DFT results

| compound | symmetry | system | theory | remark | result |
|---|---|---|---|---|---|
| (100) Sc2As surface | P4/nmm, tetragonal | 11.8 Å thick layer | r2SCAN+SOC | - | D(E) averaged from about 0.2 eV below to about 0.2 eV above E_F 1.014 states/eV per atom |
| (001) CuRhCa3 surface | Pmmn, orthorhombic | 12.9 Å thick layer | GAM | - | D(E) averaged from about 0.2 eV below to about 0.2 eV above E_F 0.683 states/eV per atom |
| (010) Pt5Co surface | Cmmm, orthorhombic | 17.4 Å thick layer | DFT (LDA) | - | D(E) averaged from about 0.2 eV below to about 0.2 eV above E_F 1.484 states/eV per atom; spin polarization around the Fermi energy -29.02 %; largest local magnetic moment (spin contribution) 2.019 μB |
| (110) RuB surface | I4_1md, tetragonal | 7.0 Å thick layer | DFT-PBEsol | - | D(E) averaged from about 0.2 eV below to about 0.2 eV above E_F 0.791 states/eV per atom |
| (010) PdFeSb4 surface | P2_1/c, monoclinic | 9.5 Å thick layer | DFT-PBEsol | doubtful: the cells may differ in a second way, such as a distortion that only some of them made, so their differences needn't come from the stated change | D(E) averaged from about 0.2 eV below to about 0.2 eV above E_F 0.585 states/eV per atom |
| CaMg3Zn | P21/m | (010) surface, 8.5 Å film | vdW-DF-cx | doubtful | D(E) averaged from about 0.2 eV below to about 0.2 eV above E_F 0.547 states/eV per atom |
| PdHg | P213 | (001) surface, 10.4 Å film | hybrid DFT (HSE06) | - | D(E) averaged from about 0.2 eV below to about 0.2 eV above E_F 0.220 states/eV per atom |
| (001) Sn3AsTe2 surface | C2/m, monoclinic | 19.7 Å thick layer | DFT (LDA) | - | D(E) averaged from about 0.2 eV below to about 0.2 eV above E_F 0.440 states/eV per atom |
| CuAuPt4 | P4/mmm, tetragonal | - | vdW-DF3-opt1 | - | D(E) averaged from about 0.2 eV below to about 0.2 eV above E_F 1.250 states/eV per atom |
| (10-10) RhRu2 surface | P-3m1, trigonal | 9.3 Å thick layer | DFT (LDA) | - | D(E) averaged from about 0.2 eV below to about 0.2 eV above E_F 1.428 states/eV per atom |
| (0001) C40 TaGe2 surface | P6_422, hexagonal | 4.5 Å thick layer | DFT (r2SCAN) | - | D(E) averaged from about 0.2 eV below to about 0.2 eV above E_F 0.582 states/eV per atom |
| Ag2AuS2 | I4/mmm, tetragonal | - | DFT (r2SCAN) | - | D(E) averaged from about 0.2 eV below to about 0.2 eV above E_F 0.204 states/eV per atom |
| MgScRhPd | F-43m | (110) surface, 4.5 Å film | BLYP | - | D(E) averaged from about 0.2 eV below to about 0.2 eV above E_F 0.384 states/eV per atom |
| (010) Sc5YP6 surface | C2/m, monoclinic | 11.3 Å thick layer | vdW-DF | - | D(E) averaged from about 0.2 eV below to about 0.2 eV above E_F 0.234 states/eV per atom |
| SrPt2CuGa | I-4m2 | (100) surface, 8.3 Å film | DFT (r2SCAN) | - | D(E) averaged from about 0.2 eV below to about 0.2 eV above E_F 0.446 states/eV per atom |
| V4N3 | - | film, in (100) orientation,, approximately 8 Å thick, with Cr on the outermost V sites | DFT-PBEsol | doubtful | D(E) averaged from about 0.2 eV below to about 0.2 eV above E_F 0.825 states/eV per atom; spin polarization around the Fermi energy -6.67 %; largest local magnetic moment (spin contribution) 1.536 μB |